We ran r²SCAN on Rh3Sc2Zn2 [C2/m, monoclinic] and found that its theoretical band-gap energy is 0.00 eV.